Simulation summary

When Ir$_{2}$MgRhSc$_{4}$ (R$\bar{3}$m, No. 166) is calculated with DFT-r2SCAN, the free-carrier plasma energy without interband screening is 3.56 eV, the smallest principal Drude plasma energy ħω_p is 3.30 eV, the lowest plasmon excitation energy is 13.59 eV, the localized surface plasmon resonance quality factor −ε$_{1}$/ε$_{2}$ at 633 nm is 0.30, the solar-weighted absorptance of an optically thick sample is 45 % and the fraction of daylight transmitted by a 10-nm-thick film is 36 %.